NTa (P-62m), dissolved Pt, chemical-potential range limited by precipitation of the pure elements or by vacancies forming spontaneously, without other compounds as competing phases
functional: r2SCAN
remark: this method missed its lab check; may not be converged with the cell's size; this route is in doubt
activation energy for Ta-vacancy-mediated diffusion at equilibrium under Ta-rich conditions, referenced to the most stable site: 6.23 eV
equilibrium activation energy for diffusion by the Ta vacancy mechanism, relative to its most stable site (N-rich limit): 3.53 eV

In2O3 in the amorphous phase, In atom (bonded to 6 O; 2.64 Å from the defect) at interstitial H (charge -1; as a hydroxyl; nearest metals In at 2.5 Å, In at 2.6 Å, In at 2.6 Å, In at 2.7 Å and In at 3.0 Å)
functional: r2SCAN
remark: such values missed their lab check, which had only other elements; a learned potential made the glass; it may ionize in a larger cell; metals trap two of the electrons, and in HSE06 such forms are almost never as stable as charge +1; includes a lasting rearrangement of the glass
C_Q(¹¹⁵In): 205 MHz
electric-field-gradient (EFG) asymmetry η: 0.64

the reactant complex of the gas-phase silylation RhCl3 + SiHCl3 → Rh(SiCl3)Cl2 + HCl, singlet
functional: r2SCAN-D4//ωB97X-D3(BJ)
remark: not checked against measurements; a ground state's spin is unsure
H_rel (298 K, separated reactants as zero): -76.2 kJ/mol

bare Ru(0001), band of the antisymmetric N-C stretch of CH3 bonded to N (mixed with the rock of CH3 bonded to N; the lower in wavenumber of 2 such; one mode per cell) at the reacting site after the step Hf(NMe2)4 → Hf(NMe2)3* + NMe2*, 1.0 nm² cell
functional: r2SCAN+rVV10
remark: the product may have lower forms
mean bond distance of the stretching bonds: 1.464 Å
longitudinal Cartesian force constant between the bonded atoms: 18.2 eV/Å²
band composition (share of the assigned motion): 47 %

SiH3SiHSiH3 on Co/Si-terminated CoSi(100) with 1.3 iPr-amd nm⁻² preadsorbed, 1.56 nm² cell, iPr-amd: N,N'-diisopropylacetamidinate
functional: r2SCAN+rVV10//rev-vdW-DF2
remark: the same calculation in rev-vdW-DF2 missed its lab check on clean surfaces; the slab's lower magnetic state isn't used
formation energy relative to SiH4(g) and H2(g): -3.03 eV

supported Ru_2 cluster on surface-fluorinated α-Al2O3(0001) carrying 15.3 bridge-bonded F atoms/nm², not reacted with the substrate
functional: rev-vdW-DF2
remark: the same calculation in r2SCAN+rVV10 missed its lab check
energy change on going from the flat-lying to the heaped or upright form: -0.01 eV

R3m InGaZnO4 with 11.1% of the Ga atoms replaced by Te (1.4×10²¹ cm⁻³), periodically doped crystal, Ga and Zn segregated by layer, neutral dopants in a Cs configuration, cell held at the pristine r2SCAN size and shape, no spin-orbit interaction
functional: TASK on r2SCAN geometries
remark: not checked against measurements; another form is close in energy, and other methods may prefer it
mean energy of the majority-spin Te p level in the conduction band (above the valence band edge): 5.06 eV
bottom of the majority-spin Te p level in the conduction band (above the valence band edge): 4.88 eV
top of the majority-spin Te p level in the conduction band (above the valence band edge): 5.36 eV
filling of the majority-spin Te p level in the conduction band: 0.0 %
share on Te of the majority-spin Te p level in the conduction band: 37 %

CSi (P63mc), recoiling C atom, 4H stacking, struck atom on one of the non-equivalent sites with 4 Si first neighbours, 0 K cell of 192 atoms, knock-on direction [0.01 0.04 -0.05 1], tilted 69° from the vector to a bonded neighbour, Si atom 3.1 Å ahead along the recoil line and 0.1 Å off it
functional: r2SCAN molecular dynamics
remark: not checked against measurements; from the kinematics of one head-on collision with a free atom
minimum incident H ion energy to transfer the threshold displacement energy (any surviving defect): 226 eV
minimum incident He ion energy to transfer the threshold displacement energy (any surviving defect): 86.0 eV
minimum incident B ion energy to transfer the threshold displacement energy (any surviving defect): 64.7 eV
minimum incident F ion energy to transfer the threshold displacement energy (any surviving defect): 68.0 eV
minimum incident Ar ion energy to transfer the threshold displacement energy (any surviving defect): 90.7 eV
minimum incident As ion energy to transfer the threshold displacement energy (any surviving defect): 135 eV

C-type O3Sc2, F–H defect pair (F_O–H_i), charge -1, C1 symmetry, local vibrational mode: the highest of 3
functional: r2SCAN
harm. freq.: 1406 1/cm
harmonic mode frequency ω (80-site supercell, Brillouin zone sampled at one point): 1429 1/cm
ω_harm (defect H → D): 1006 1/cm

Ga2O3 in the amorphous phase, O atom (bonded to 3 Ga at 1.83 to 2.08 Å), quenched structure 8, no defects
functional: HSE06 on r2SCAN geometries
remark: such values missed their lab check; a learned potential made the glass; the sign means little, as η is near 1
oxygen-17 quadrupolar coupling C_Q: -5.42 MHz

amorphous SiO2 surface model (OH coverage = 4.1 nm⁻²), band of the Si-O stretch of OH bonded to Si (the lower in wavenumber of 2 such; one mode per cell) at the reacting site before the step O-H* + O-Si(nPr)Cl2* → (O)2Si(nPr)Cl* + HCl (earlier: Si(nPr)Cl3 binds at O-H and loses Cl as HCl), supercell cross-section 1.5 nm²
functional: r2SCAN+rVV10
remark: such values missed their lab check in r2SCAN+rVV10; one small patch, and a learned potential made the glass
harm. freq.: 936 1/cm
ν̃_harm with H replaced by ²H: 928 1/cm

Al(N(CH3)2)2(CH3) adsorbed on Al-terminated Al3Ti(110) precovered with 8.6 C per nm², 1.4 nm² cell
functional: rev-vdW-DF2
remark: the surface itself rearranges; the layer rearranges into a lower form than its reference; the layer has a lower arrangement that the search missed; may include a further rebuilding of the surface
change in work function due to adsorption: -0.51 eV
ω_max of the adsorbate (harmonic): 3016 1/cm

SiGe (F-43m) with V on 6.25% of the Ge sites (1.5×10²¹ cm⁻³), ordered alloy, periodic array of neutral dopants, at the undoped r2SCAN lattice, no spin-orbit coupling
functional: LAK on r2SCAN geometries
remark: not checked against measurements
L-valley energy relative to the conduction band minimum in the undoped host: 0.450 eV

gaseous MoCl5(py)⁺, singlet, cation of: pentachloro(pyridine)molybdenum
functional: ωB97X-D3(BJ)
shortest center-to-ligand Mo-Cl distance: 2.175 Å
maximum centre-to-ligand Mo–Cl distance: 2.234 Å
distance between Mo and N: 2.311 Å
smallest chlorine–molybdenum–chlorine angle: 89 degrees
max. bond angle Cl-Mo-Cl: 165 degrees
minimum Cl-Mo-N angle: 82 degrees

Mg_Rh substitutional defect in the outermost plane of the stepped Rh(211) facet
functional: RPBE on rescaled rev-vdW-DF2 geometries
remark: the same calculation in rev-vdW-DF2 missed its lab check on pure metals
ΔE_sub (Mg from Mg(s), Rh to Rh(s)): -1.55 eV
segregation energy ΔE_seg referenced to a like site 4.5 Å beneath the surface (negative values favour this site): -0.93 eV

monoclinic HfO2, S–W defect pair (S_O–W_Hf), charge 0, spin 1, on the O site with 3 Hf at a mean 2.08 Å, about C1 symmetry, nucleus: Hf with 6 O at 2.03 to 2.34 Å and 1 S at 2.39 Å, 4.4 Å from the atom with the most spin
functional: HSE06
remark: hardly checked against measurements for such a metal; the isotropic part lacks core polarization
¹⁷⁷Hf isotropic hyperfine parameter a_iso: 11.2 MHz
¹⁷⁷Hf dipolar HFC A_dip (A∥ = A_iso + 2A_dip): 0.79 MHz

gas-phase protonolysis of (MeCp)Rh(chd) by CH3SH, giving Rh(CH3S)(chd) and MeCpH, MeCpH: 1-methylcyclopentadiene, chd: 1,3-cyclohexadiene
functional: transition-state theory with Eckart tunneling on PW6B95-D3(BJ)//ωB97X-D3(BJ)
remark: the same calculation in ωB97M-V missed its lab check on rates; part of the path wasn't followed, so the barrier may be higher
log10 of the high-pressure-limit rate constant (cm³ molecule⁻¹ s⁻¹) at 100 °C: -27.3
log10 of the high-pressure-limit rate constant (cm³ molecule⁻¹ s⁻¹) at 200 °C: -24.7
log10 of the high-pressure-limit rate constant (cm³ molecule⁻¹ s⁻¹) at 300 °C: -22.9
log10 of the high-pressure-limit rate constant (cm³ molecule⁻¹ s⁻¹) at 400 °C: -21.7

hydroxylated (0001) surface of wurtzite-type ZnO, bearing 5.6 bridging OH groups per square nanometre, reaction O-H* + Zn(iPr)2 → O-Zn(iPr)* + C3H8 (first ligand exchange), periodic surface cell, 1.08 nm²
functional: RPBE//r2SCAN+rVV10
remark: r2SCAN+rVV10 missed its lab check on barriers; a barrierless path may exist; a lower path may exist; the polar slab has an unscreened field
activation energy from the adsorbed state: 0.48 eV
ETS relative to separated reactants: 1.02 eV
ΔE‡_rev (adsorbed products): 1.57 eV
overall kinetic barrier for reaction and desorption (largest cumulative climb between any state and a later one): 1.02 eV

bare Ir(111), band of the Ir-C stretch of CH3 bonded to Ir (one mode per cell) at the reacting site before the step Me* → CH2* + H* (earlier: Me is adsorbed alone), 1.0 nm² cell
functional: PBEsol
mean bond distance of the stretching bonds: 2.107 Å

Te on S's site beside a vacancy of S in the same plane in free-standing monolayer 2H-MoS2
functional: r2SCAN+rVV10
remark: a lower bound, as the guest's own compounds aren't counted; not checked against measurements
neutral defect formation energy under Mo-rich conditions, with μ_Te referenced to solid Te: 1.27 eV
neutral defect formation energy under S-rich conditions, with μ_Te referenced to solid Te: 4.05 eV

near-interface Si dangling bond with three C back-bonds at Al2O3/4H-SiC(0001), 0.9 Å into the 4H-SiC from interface 1, the Si face, (0001), of 4H-SiC against Al2O3, total charge 0, reaction: Si-H + H′2 → Si-H′ + HH′
functional: HISS
remark: one path at one site in one model; the same calculation in HSE06 missed its lab check
EIS − [E(neutral passivated site) + E(H2, gas)]: 1.14 eV
transition-state energy relative to the isolated neutral passivated site and gas-phase H2: 3.20 eV
product-state energy referenced to the isolated neutral passivated defect and gaseous H2: 1.15 eV

InP (F-43m), ordered alloy with Ga on 1 of 8 In sites, neutral In7GaP8 cell of symmetry F-43m, in tension along [111], other stresses relaxed
functional: RPBE
true stress in tension at 13.8% strain: 8.74 GPa
true stress in tension at 15% strain: 8.47 GPa

AlCo (Pm-3m), (100) biaxial tension, equal in-plane strains, zero out-of-plane normal stress
functional: r2SCAN
M_biaxial (small-strain limit): 383 GPa

the reaction Sc(N(CH3)2)3* → Sc(N(CH3)2)2* + N(CH3)2* on Al/Sc-terminated Al3Sc(111) precovered with 15.3 Al per nm², 2.03 nm² cell
functional: RPBE//rev-vdW-DF2
remark: the surface itself rearranges; an adsorbed state may be short-lived; only an estimate, as no saddle converged
barrier height from the adsorbed reactant to the transition state: 0.96 eV

amorphous In-Ga-Zn oxide (In:Ga:Zn = 3:2:1), H atom (of a hydroxyl; nearest O at 0.983 and 1.81 Å; its O has Ga at 2.04 Å (which has 5 O), In at 2.19 Å (6 O), In at 2.27 Å (4 O)) at interstitial H (charge -1; as a hydroxyl; nearest metals Ga at 2.5 Å, Ga at 2.6 Å, Ga at 2.6 Å, In at 2.8 Å and In at 2.8 Å)
functional: LAK on r2SCAN geometries
remark: such values missed their lab check, which had only other elements; a learned potential made the glass; it may ionize in a larger cell; metals trap two of the electrons, and in HSE06 such forms are almost never as stable as charge +1; includes a lasting rearrangement of the glass
²H C_Q: 0.234 MHz
electric-field-gradient (EFG) asymmetry η: 0.04

TaB2 (P6/mmm), Rh migration by the interstitial mechanism
functional: optB86b-vdW on r2SCAN geometries
remark: not checked against measurements
migration energy in the (001) plane: 4.02 eV
upper-bound activation energy for migration in three dimensions: 4.17 eV
dissolution energy of Rh at the rate-limiting saddle point (reference: bulk rhodium): 9.60 eV
energy cost of the true interstitial over the most stable form, where it replaces a host atom on its site: 3.86 eV
diffusion barrier between interstitial sites, excluding paths that rest on a host atom's site: 0.18 eV

intermediate along the protonolysis pathway Mo(NH2)3Cl2(g) + NH3(g) → Mo(NH2)4Cl(g) + HCl(g), doublet, whose only reacting bonds are the old H-N and the new Mo-N, off the path
functional: PW6B95-D3(BJ)//ωB97X-D3(BJ)
remark: not checked against measurements
H_rel (298 K, separated reactants as zero): 15.0 kJ/mol

gaseous Rh(CH3S)Cl2
functional: PW6B95-D3(BJ)//ωB97X-D3(BJ)
remark: the singlet is spin-contaminated, so the true gap may be twice this
singlet energy relative to the triplet: 17.0 kJ/mol

threefold-coordinated (sp²) amorphous BN, reaction B-N + HCl → B-Cl + H-N of one molecule with one B-N bond, attack at the B of one BN3 unit, 1.44 Å bond taken as typical, leaving N shared by 3 B at 110° and 119° to this bond
functional: r2SCAN on r2SCAN+rVV10 geometries
remark: barely checked against measurements; the glass is a bond-switching model; probably about 0.2 eV too low, to judge by coupled cluster on molecules; the highest of 2 saddles; a higher saddle may lie on the way
transition-state energy relative to the gas-phase molecule and pristine glass: 2.49 eV
barrier height from the molecule's lowest-energy configuration adjacent to the bond: 1.86 eV

adsorbate-free Ti(0001) surface, ordered monolayer of the amine C18H39N (R-NH2 → RNH2*, R = octadecyl), packing density 4.49 molecules/nm², 1 per supercell
functional: rev-vdW-DF2
remark: r2SCAN+rVV10's magnetism here may be an artefact; without spin, though the layer may be magnetic
number of tail bonds in the gauche conformation: 0 per cell
mean molecule–substrate bond count: 1 per molecule
N(molecule)–Ti(surface) bond length: 2.24 Å

cubic La2O3 (Ia-3), interstitial Cl
functional: HSE06
remark: the guest may have taken a host atom's site
d_min(Cl–La), q = -1: 2.62 Å

cubic O3SrTi (Pm-3m), Se on the O site
functional: DD-RSH-CAM
d_min(Se–O), q = +4: 1.77 Å
magnitude of the Se displacement from its lattice site for defect charge +4: 1.14 Å
d_min(Se–O), q = +2: 1.82 Å
magnitude of the Se displacement from its lattice site for defect charge +2: 0.12 Å
d_min(Se–Ti), q = 0: 2.32 Å
magnitude of the Se displacement from its lattice site for defect charge 0: 0.22 Å